{"formula": "an adatom of Pd on free-standing monolayer 1T-PtSe2", "xc": "rev-vdW-DF2", "remark": "such values missed their lab check", "(+/0) defect level above the top of the valence band [eV]": -0.06, "(+/0) defect level below the bottom of the conduction band [eV]": 1.36, "charge-state transition energy E(+1/0) on the absolute vacuum scale [eV]": -5.92, "(0/-) defect level above the top of the valence band [eV]": 1.54, "(0/-) defect level below the bottom of the conduction band [eV]": -0.24, "charge-state transition energy E(0/-1) on the absolute vacuum scale [eV]": -4.32}
{"formula": "dried amorphous SiO2, with strained, exposed Si and 1.4 free OH per nm²", "case": "surface O atom (bonded to 2 Si, and to Al of the adsorbate; 1.9 Å below the adsorbate-free surface's top heavy atom) beside reacted AlMe3 (split into C2H6Al (on O) and CH3 (on Si)), coverage 0.69 per nm²", "xc": "HSE06 ΔSCF on r2SCAN+rVV10 geometries", "remark": "its lab check passed, but had no case like this; one small patch, and a learned potential made the glass; the surface is metastable, as it has a lower form; other products may be lower", "O 1s core-electron binding energy (CEBE) from the adsorbate-free substrate's vacuum level on a scale anchored to one measured line [eV]": 538.94, "O 1s binding energy shift relative to the substrate peak [eV]": 0.78}
{"formula": "cubic Ta", "sg": "Im-3m", "case": "randomly distributed B interstitials, mean over directions with stationary atoms, 3.0 defects for every 100 sites of the host lattice", "xc": "LDA + Kubo-Greenwood on PBEsol geometries", "remark": "not checked against measurements", "ρ0 [micro-ohm cm]": 17.0, "residual electrical resistivity normalized by defect concentration [μΩ cm per % of sites]": 5.7}
{"formula": "anatase TiO2", "case": "substitutional N on the O site, lowest-energy configuration for each charge state", "xc": "HSE06", "remark": "an unsure charge correction; not checked against measurements", "ΔEf (q = -1, EF = E_VBM) at a hydrostatic volume change ΔV/V0 = +1.5% [meV]": -35, "formation enthalpy change of the defect in charge state -1 with +2% equibiaxial strain in the (001) plane, Fermi energy at the valence-band edge [meV]": -156, "ΔE_form (+1% strain, uniaxial stress ∥ [100], q = -1, EF at VBM, most stable orientation) [meV]": -51}
{"formula": "Si0.5Ge0.5(100)-(2×1), with one Cl on each dimer atom", "case": "etch step (*Ge)2GeCl2 + H(g) → (*Ge)GeHCl2 + *Ge• (H• breaking the Ge-Ge back bond; once the site has reacted with 1 Cl2), at a site where one Ge atom starts bonded to Cl at 2.14, Cl at 2.25, Ge at 2.43, Ge at 2.53 Å, 1.22 nm² cell", "xc": "RPBE//r2SCAN+rVV10", "remark": "not checked against measurements; includes the strain of a crowded layer; one random arrangement of the alloy", "ΔE from the separated reactants to the product [eV]": -2.14}
{"formula": "TiN(001)/a-Al2O3/TiN(001) stack with 5.2 extra O atoms per nm²", "case": "Al atom (bonded to 5 O at 1.78 to 2.09 Å; 2.1 Å from the defect's centre; 3.8 Å into the amorphous Al2O3 from the electrode's outer plane) at interstitial H (2.5 Å into the amorphous Al2O3 from the electrode's outer plane) in a stack", "xc": "LAK ΔSCF on r2SCAN geometries", "remark": "atoms' shifts narrowly missed their lab check; one small model of the interface; the stack has a lower, rebuilt form; the oxide's binding energies are probably too high", "Al 2p core-level binding energy referenced to EF and calibrated against one experimental peak [eV]": 74.75}
{"formula": "adsorbed B2 on Ni/Si-terminated NiSi(111)", "xc": "RPBE//rev-vdW-DF2", "remark": "the same calculation in rev-vdW-DF2 missed its lab check", "formation energy relative to BH3(g) and H2(g) [eV]": -0.90}
{"formula": "amorphous MoO3 surface bearing 4.1 OH groups per square nanometer, a model of the native oxide on Mo metal", "case": "MoOCl4 adsorbed, 1.46 nm² supercell", "xc": "rev-vdW-DF2//r2SCAN+rVV10", "remark": "not checked against measurements; one patch of a glass that a learned potential made", "E_ads of the molecule (negative = bound) [eV]": -0.78}
{"formula": "near-interface H_i at the GaN(0001)/Al2O3 interface", "case": "2.5 Å into the GaN from interface 1, the Ga face, (0001), of GaN against Al2O3, bonded to 1 N at charge +1, bonded to 2 Ga at charge -1, Fermi level at the VBM of GaN, against H2 molecules", "xc": "HISS", "remark": "one site in one model; not checked against measurements", "ΔEf, charge state 0 [eV]": 3.06, "ΔEf, charge state -1 [eV]": 5.26}
{"formula": "gas-phase ligand exchange Ru(C2H5)Cp(CO)2 + Al(CH3)2Cl → RuCpCl(CO)2 + Al(C2H5)(CH3)2", "xc": "ωB97X-D3(BJ)", "molar reaction entropy ΔrS at T = 298 K and p = 1 bar [J/(mol K)]": 13.8, "zero-point energy correction to the reaction enthalpy [kJ/mol]": -5.0}
{"formula": "beta-Ga2O3", "sg": "C2/m", "case": "C on O's site next to N on O's site, charge +3, at a 3-fold site of O, C1 symmetry, local vibrational mode: the highest of 2, shared by the defect's C and N", "xc": "r2SCAN", "remark": "the structure may be metastable in r2SCAN", "mode kinetic energy fraction on the defect C": 0.56, "mode kinetic energy fraction on the defect N": 0.43}
{"formula": "amorphous InGaZnO4 with OH (rearranged, 3.4 HF adsorbed per nm²)", "case": "reaction HF(g) → HF(surface, split or whole), 1.16 nm² surface cell", "xc": "r2SCAN+rVV10", "remark": "not checked against measurements; a rebuilt layer, which a real surface needn't reach; one patch of a glass that a learned potential made", "integral reaction energy at this coverage, averaged from zero coverage [eV]": -1.48, "coverage-averaged reaction energy, 1.7 nm⁻² → this coverage [eV]": -1.39}
{"formula": "homogeneous gas reaction in which MoBr4 and Al(CH3)2Cl swap ligands to yield MoBr3Cl and Al(CH3)2Br", "xc": "collision-limit rate theory on CCSD(T)//ωB97X-D3(BJ)", "remark": "not checked against measurements; no saddle was found, and the real rate may be far lower", "base-10 logarithm of an upper limit to the limiting high-pressure rate constant k∞ in cm³ molecule⁻¹ s⁻¹ at 100 °C": -10.5, "base-10 logarithm of an upper limit to the limiting high-pressure rate constant k∞ in cm³ molecule⁻¹ s⁻¹ at 200 °C": -10.2, "base-10 logarithm of an upper limit to the limiting high-pressure rate constant k∞ in cm³ molecule⁻¹ s⁻¹ at 300 °C": -10.0, "base-10 logarithm of an upper limit to the limiting high-pressure rate constant k∞ in cm³ molecule⁻¹ s⁻¹ at 400 °C": -9.8}
{"formula": "amorphous In-Zn mixed oxide with a molar In-to-Zn ratio of 1:1", "case": "O atom (bonded to 3 In and 1 Zn at 2.07 to 2.20 Å), undefected host, quenched structure no. 3", "xc": "HSE06 on r2SCAN geometries", "remark": "such values missed their lab check; a learned potential made the glass; the sign means little, as η is near 1", "nuclear quadrupole coupling constant C_Q of ¹⁷O [MHz]": 1.36}
{"formula": "a-Al2O3 (7.2 OH/nm²) after the reaction O-H* + Mo(NtBu)2(NMe2)2 → O-Mo(NtBu)2(NMe2)* + HNMe2", "case": "H2 adsorbed, 2.22 nm² supercell", "xc": "r2SCAN+rVV10", "remark": "not checked against measurements; one patch of a glass that a learned potential made; the precursor's own reaction is doubtful; the slab has a lower form", "E_ads of the molecule (negative = bound) [eV]": -0.08}
{"formula": "the gas-phase dissociative electron attachment e⁻ + GaMeEt → GaMe + C2H5⁻", "xc": "ωB97M-V//ωB97X-D3(BJ)", "remark": "not checked against measurements", "reaction threshold energy from thermochemistry at 0 K [eV]": 1.40}
{"formula": "D022 NbPd3", "sg": "I4/mmm", "case": "DFT-r2SCAN optimised crystal structure", "xc": "HSE06 + Boltzmann transport with a constant relaxation time", "remark": "the same calculation in r2SCAN missed its lab check on Hall coefficients for a constant mean free path", "ordinary RH (B ∥ a, B → 0, 295 K) [×10⁻¹⁰ m³/C]": 2.96, "ordinary Hall coefficient R0 in the low-field limit (T = 295 K, H ∥ c, negative for electrons) [×10⁻¹⁰ m³/C]": 4.31, "low-field ordinary Hall constant at 295 K, averaged over field directions (positive if hole-like) [×10⁻¹⁰ m³/C]": 3.41}
{"formula": "bilayer of WSSe (S-W-Se from the bottom) on WSSe (Se-W-S from the bottom) with its upper layer shifted 1/6 of the cell's long diagonal from AbA AbA stacking", "case": "sites lettered from the bottom, anions in capitals, AbA BcB is at 1/3", "xc": "r2SCAN+rVV10", "remark": "not checked against measurements", "total energy minus that of the AbA BcB stacking sequence [meV per unit cell]": 45.51, "interlayer separation measured between the facing planes of atoms [angstrom]": 3.451, "electrostatic potential offset between vacuum plateaus (top minus bottom) [mV]": -10.6}
{"formula": "bare (111)-oriented iridium surface", "case": "C atom (bonded to H and 2 C, and to 2 Ir of the surface; C-C 1.47 to 1.51 Å, C-surface Ir 2.21 to 2.54 Å) of intact adsorbed CoCp2, coverage 0.98 × 10¹⁴ cm⁻²", "xc": "r2SCAN ΔSCF on r2SCAN+rVV10 geometries", "remark": "its lab check passed, but had no case like this; partly dissociated, with a bond stretched by over 18%", "C 1s core-level binding energy relative to EF (calibrated against one experimental peak) [eV]": 284.24}
{"formula": "tellurium-doped ZrO2, antipolar orthorhombic phase (Pbca), dopant concentration 12.5% of cation sites", "case": "relaxed lattice parameters and positions (zero stress), one Zr28Te4O64 SQS, no configurational averaging", "xc": "PBEsol", "remark": "not checked against measurements", "minimum pseudocubic lattice parameter [angstrom]": 5.061, "intermediate pseudocubic lattice constant [angstrom]": 5.105, "length of the longest pseudocubic cell edge [angstrom]": 5.281}
{"formula": "gaseous Mo(NtBu)Cl2", "case": "name: (tert-butylimido)dichloromolybdenum", "xc": "binary-encounter-Bethe (BEB) theory on Hartree-Fock orbitals with an ωB97M-V threshold", "remark": "not checked against measurements; Hartree-Fock's electronic state may differ from DFT's", "total cross section for ionization by electron impact at 70 eV [Å²]": 21.9, "total cross section for ionization by electron impact at 100 eV [Å²]": 21.4, "total cross section for ionization by electron impact at 200 eV [Å²]": 17.1, "total cross section for ionization by electron impact at 500 eV [Å²]": 10.0, "total cross section for ionization by electron impact at 1000 eV [Å²]": 6.09}
{"formula": "isolated neutral B–Cs diatomic system", "case": "lowest electronic state found, relative to the separated-atom limit", "xc": "scalar-relativistic CCSD(T)", "remark": "not checked against measurements", "pair potential V(r) at r = 1.2 Å [eV]": 31.02, "pair potential V(r) at r = 1.3 Å [eV]": 20.81, "pair potential V(r) at r = 1.4 Å [eV]": 14.02, "pair potential V(r) at r = 1.5 Å [eV]": 9.520, "pair potential V(r) at r = 1.6 Å [eV]": 6.498, "pair potential V(r) at r = 1.8 Å [eV]": 2.949}
{"formula": "aqueous cleavage of the Si-Si bond of Si(SiH3)(PH2)(OH)-SiH3 (a cluster model of silicon with phosphorus) by OH⁻", "case": "3 additional explicit H₂O, etchant at 1 mol L⁻¹, associative reaction path", "xc": "PBE0-D3(BJ)/SMD//B3LYP-D4", "remark": "this method missed its lab check; the change with temperature is unreliable", "per-bond log10 TST rate (rate in s⁻¹) for 1 M etchant at T = 80 °C": 2.8}
{"formula": "the reaction N2H4* + Br* → NH2NH* + HBr* on Mo(110) precovered with 3.6 Br per nm²", "case": "1.12 nm² cell", "xc": "rev-vdW-DF2", "stretched N-H bond length in the TS geometry (bond breaking) [angstrom]": 2.41, "d(H–Br) at the transition state for the incipient bond [angstrom]": 1.47, "absolute value of the transition-state imaginary frequency, frozen slab [cm^-1]": 237, "total net Bader charge of the adsorbed species in the TS geometry [e]": -0.45, "zero-point energy correction to the forward activation energy [eV]": -0.19}
{"formula": "substitutional As at a site 2.2 Å below the Ti(0001) surface", "xc": "rev-vdW-DF2", "remark": "magnetic, but relaxed without spin", "height h of As above the top atoms of the bare surface [angstrom]": -2.28, "shift of As from its lattice site [angstrom]": 0.12, "As–Ti nearest-neighbour distance [angstrom]": 2.73, "net charge on arsenic (Bader partitioning) [e]": -1.64, "maximal displacement magnitude among host atoms [angstrom]": 0.14}
{"formula": "initially bare Cu(110), after adsorbing 16.7 Br per nm²", "case": "removal of one surface atom as CuBr(g), 0.72 nm² cell", "xc": "rev-vdW-DF2//r2SCAN+rVV10", "remark": "not checked against measurements; a rebuilt layer, which a real surface needn't reach; an upper bound", "lowest-energy removal cost among the sites examined, any ligands taken off the surface [eV]": 2.60}
{"formula": "tetragonal ZrSiO4", "sg": "I4_1/amd", "case": "Si-site vacancy, charge -1, spin 1/2, about C1 symmetry, nucleus: Zr with 8 O at 1.95 to 2.37 Å, 4.3 Å from the atom with the most spin", "xc": "HSE06", "remark": "the state is in doubt; the isotropic part is numerically unsure by about 3 MHz; the isotropic part lacks core polarization", "⁹¹Zr Fermi contact term A_iso [MHz]": -3.51}
{"formula": "the first transition state in the aqueous cleavage of the Si-Si bond of SiH2(OH)-SiH2PH2 (a cluster model of phosphorus-doped silicon) by OH⁻", "case": "3 further explicit waters, etchant at 1 mol/L, associative path; at this point: Si-O forms and 2 H transfers", "xc": "B3LYP-D4/C-PCM", "internuclear distance of the scissile Si–Si bond to the leaving group [angstrom]": 2.338, "unsigned wavenumber of the imaginary mode [cm^-1]": 126, "length of the forming Si–O bond [angstrom]": 2.372, "forming bond–leaving group bond angle [degrees]": 77}
{"formula": "surface reaction Hacac(ads) → acac(ads) + H(ads) on Ru(10-11)", "case": "Hacac: acetylacetone (enol), acac: acetylacetonate", "xc": "r2SCAN+rVV10//rev-vdW-DF2", "remark": "the same calculation in rev-vdW-DF2 missed its lab check", "activation energy from the adsorbed reactant [eV]": 0.57, "transition-state energy referenced to the vapor-phase reactant [eV]": -1.96}
{"formula": "orthorhombic ZrAl", "sg": "Cmcm", "case": "Al-rich by 0.2 at.%", "xc": "r2SCAN + transition-state theory with r2SCAN vibrations", "remark": "this method missed its lab check on diffusion in compounds; a lower path may exist", "diffusion activation energy Q in the a direction at 300 °C for net transport of entire formula units (not tracer diffusion) [eV]": 3.87, "log10 of the mass-transport (not tracer) diffusion coefficient of whole formula units in cm²/s at 100 °C along the a axis": -54.7, "log10 of the mass-transport (not tracer) diffusion coefficient of whole formula units in cm²/s at 300 °C along the a axis": -36.6, "log10 of the mass-transport (not tracer) diffusion coefficient of whole formula units in cm²/s at 400 °C along the a axis": -31.5, "D0 for net transport of whole formula units (not tracer), ∥ a [cm²/s]": 0.003, "ΔV* for diffusion of whole formula units ∥ a (net transport, not tracer) [atomic volumes]": 0.98}
{"formula": "cubic MgIn3", "sg": "Pm-3m", "case": "(111) surface orientation, [10-1] transport direction, no grain boundaries, purely diffuse surface scattering", "xc": "r2SCAN + a Boltzmann size-effect model", "remark": "not checked against measurements; its bulk resistivity comes from a calculation that missed its lab check", "ρ_film (5 nm, 295 K) [micro-ohm cm]": 16.1, "ρ_film (10 nm, 295 K) [micro-ohm cm]": 12.3, "ρ_film (20 nm, 295 K) [micro-ohm cm]": 10.2}
{"formula": "AlN(0001) with 75% of the surface Al atoms bearing NH2 and 25% bearing NH3", "case": "Mo(CO)6 adsorbed, 1.00 nm² supercell", "xc": "r2SCAN+rVV10", "remark": "the polar slab has an unscreened field", "nearest-neighbour distance from the molecule's O to surface H [angstrom]": 2.59, "net molecular charge in the adsorbed state (Bader partitioning) [e]": -0.03}